First-principles data

1. Mg(H2SO4)2(HSO4)2 (P21/c): r²SCAN+rVV10 average partial charge on magnesium by Bader partitioning 1.80 e, average partial charge on hydrogen by Bader partitioning 0.68 e, average partial charge on sulfur by Bader partitioning 4.09 e, average partial charge on oxygen by Bader partitioning -1.39 e
2. In2 Pt3 Sn1 (Cmcm, #63): r²SCAN average partial charge on platinum by Bader partitioning -0.90 e, average partial charge on indium by Bader partitioning 0.88 e, average partial charge on tin by Bader partitioning 0.95 e
3. Au1 C2 Sb1 Y4 (P-6m2, #187): r²SCAN average partial charge on yttrium by Bader partitioning 1.76 e, average partial charge on gold by Bader partitioning -1.23 e, average partial charge on carbon by Bader partitioning -2.29 e, average partial charge on antimony by Bader partitioning -1.20 e
4. Ge3 Ir4 Mn1 Sr2 (P-4m2, #115): r²SCAN average partial charge on strontium by Bader partitioning 1.40 e, average partial charge on manganese by Bader partitioning 0.77 e, average partial charge on iridium by Bader partitioning -1.09 e, average partial charge on germanium by Bader partitioning 0.27 e
5. In2 Sc5 Zr1 (Pbam, #55): r²SCAN average partial charge on scandium by Bader partitioning 0.99 e, average partial charge on zirconium by Bader partitioning -0.47 e, average partial charge on indium by Bader partitioning -2.24 e
6. Tl2BaTcI8 (P-1): r²SCAN+rVV10 average partial charge on thallium by Bader partitioning 0.60 e, average partial charge on barium by Bader partitioning 1.53 e, average partial charge on technetium by Bader partitioning 1.01 e, average partial charge on iodine by Bader partitioning -0.47 e
7. Al3 Cu1 Pd2 Y3 (P-62m, #189): r²SCAN average partial charge on yttrium by Bader partitioning 1.64 e, average partial charge on palladium by Bader partitioning -1.97 e, average partial charge on copper by Bader partitioning -2.31 e, average partial charge on aluminum by Bader partitioning 0.44 e
8. Bi6 Nb3 O18 Sc1 (P1, #1): r²SCAN average partial charge on bismuth by Bader partitioning 1.98 e, average partial charge on scandium by Bader partitioning 2.11 e, average partial charge on niobium by Bader partitioning 2.83 e, average partial charge on oxygen by Bader partitioning -1.25 e
9. Ni5B2P (I4/mcm): r²SCAN average partial charge on nickel by Bader partitioning 0.20 e, average partial charge on boron by Bader partitioning -0.27 e, average partial charge on phosphorus by Bader partitioning -0.47 e
10. Pt1 Rh1 Ru1 W1 (Pmmm, #47): r²SCAN average partial charge on tungsten by Bader partitioning 1.14 e, average partial charge on ruthenium by Bader partitioning -0.09 e, average partial charge on rhodium by Bader partitioning -0.28 e, average partial charge on platinum by Bader partitioning -0.76 e
11. C18H14AuCl2PSe (P-1): r²SCAN+rVV10 average partial charge on gold by Bader partitioning 0.54 e, average partial charge on carbon by Bader partitioning -0.15 e, average partial charge on phosphorus by Bader partitioning 2.23 e, average partial charge on hydrogen by Bader partitioning 0.08 e, average partial charge on selenium by Bader partitioning -0.14 e, average partial charge on chlorine by Bader partitioning -0.52 e
12. At1 Br3 In4 (Cmmm, #65): r²SCAN+rVV10 average partial charge on indium by Bader partitioning 0.67 e, average partial charge on astatine by Bader partitioning -0.54 e, average partial charge on bromine by Bader partitioning -0.72 e
13. Sr2Au3 (Cmcm): r²SCAN average partial charge on strontium by Bader partitioning 1.42 e, average partial charge on gold by Bader partitioning -0.95 e
14. Ag2 Ba8 In1 (C2/m, #12): r²SCAN average partial charge on barium by Bader partitioning 0.75 e, average partial charge on silver by Bader partitioning -1.88 e, average partial charge on indium by Bader partitioning -2.23 e
15. As1 Ba2 Bi1 Sn1 (P2_1/m, #11): r²SCAN+rVV10 average partial charge on barium by Bader partitioning 1.31 e, average partial charge on tin by Bader partitioning -0.14 e, average partial charge on bismuth by Bader partitioning -0.98 e, average partial charge on arsenic by Bader partitioning -1.50 e
16. Ba1 In1 Sn2 Zn1 (I-4m2, #119): r²SCAN average partial charge on barium by Bader partitioning 1.31 e, average partial charge on zinc by Bader partitioning -0.11 e, average partial charge on indium by Bader partitioning -0.10 e, average partial charge on tin by Bader partitioning -0.55 e
17. Pt1 S4 Y5 (I4/mmm, #139): r²SCAN average partial charge on yttrium by Bader partitioning 1.77 e, average partial charge on platinum by Bader partitioning -2.18 e, average partial charge on sulfur by Bader partitioning -1.67 e
18. Mg2 P1 Rh3 (R-3m, #166): r²SCAN average partial charge on magnesium by Bader partitioning 1.60 e, average partial charge on rhodium by Bader partitioning -0.96 e, average partial charge on phosphorus by Bader partitioning -0.34 e
19. Bi1 Mn1 Se5 Sn2 (Cmc2_1, #36): r²SCAN+rVV10 average partial charge on bismuth by Bader partitioning 1.12 e, average partial charge on manganese by Bader partitioning 1.07 e, average partial charge on tin by Bader partitioning 0.91 e, average partial charge on selenium by Bader partitioning -0.80 e
20. Ca1 Sb1 Zr1 (P4/nmm, #129): r²SCAN+rVV10 average partial charge on calcium by Bader partitioning 1.35 e, average partial charge on zirconium by Bader partitioning 0.57 e, average partial charge on antimony by Bader partitioning -1.92 e
21. S1 Sc7 (Cmcm, #63): r²SCAN average partial charge on sulfur by Bader partitioning -1.81 e
22. Fe2 Ga2 V3 (R-3m, #166): r²SCAN average partial charge on vanadium by Bader partitioning 0.61 e, average partial charge on iron by Bader partitioning -0.53 e, average partial charge on gallium by Bader partitioning -0.39 e
23. Fe5 Hf6 Rh1 (Immm, #71): r²SCAN average partial charge on hafnium by Bader partitioning 1.33 e, average partial charge on iron by Bader partitioning -1.23 e, average partial charge on rhodium by Bader partitioning -1.83 e
24. KCuHgCl5 (C2/c): r²SCAN+U+rVV10 average partial charge on potassium by Bader partitioning 0.88 e, average partial charge on copper by Bader partitioning 1.00 e, average partial charge on mercury by Bader partitioning 0.97 e, average partial charge on chlorine by Bader partitioning -0.57 e
25. Na4 S5 U1 (I4/m, #87): r²SCAN average partial charge on sodium by Bader partitioning 0.86 e, average partial charge on uranium by Bader partitioning 2.20 e, average partial charge on sulfur by Bader partitioning -1.13 e
26. Co1 Mo1 O6 Sr2 (P-1, #2): r²SCAN+U average partial charge on strontium by Bader partitioning 1.64 e, average partial charge on cobalt by Bader partitioning 1.45 e, average partial charge on molybdenum by Bader partitioning 2.88 e, average partial charge on oxygen by Bader partitioning -1.27 e
27. Nb6VAl (Cmmm): r²SCAN average partial charge on niobium by Bader partitioning 0.02 e, average partial charge on vanadium by Bader partitioning 0.18 e, average partial charge on aluminum by Bader partitioning -0.27 e
28. Cu6 Ga1 Ge1 (P-6m2, #187): r²SCAN average partial charge on copper by Bader partitioning -0.02 e, average partial charge on gallium by Bader partitioning 0.20 e, average partial charge on germanium by Bader partitioning -0.09 e
29. Ni1 Ti1 Zn3 (Pm-3m, #221): r²SCAN average partial charge on titanium by Bader partitioning 1.31 e, average partial charge on nickel by Bader partitioning -0.60 e, average partial charge on zinc by Bader partitioning -0.23 e
30. TaZn3 (Pm-3m): r²SCAN average partial charge on tantalum by Bader partitioning 0.86 e, average partial charge on zinc by Bader partitioning -0.29 e
31. Ag3 Ba4 Pt1 (Pmm2, #25): r²SCAN average partial charge on barium by Bader partitioning 1.14 e, average partial charge on platinum by Bader partitioning -1.53 e, average partial charge on silver by Bader partitioning -1.01 e
32. Ti3Ni4Si4 (Immm): r²SCAN average partial charge on titanium by Bader partitioning 1.43 e, average partial charge on nickel by Bader partitioning -0.69 e, average partial charge on silicon by Bader partitioning -0.38 e